DFT results

Crystal	Symmetry	System	Theory	Carbon–oxygen bond distance in the defect center [Å]	net integrated spin magnetization [μB]
α-quartz SiO2	P3221	C on O's site next to Zr on Si's site, charge +2, C1 symmetry	r2SCAN	1.268	0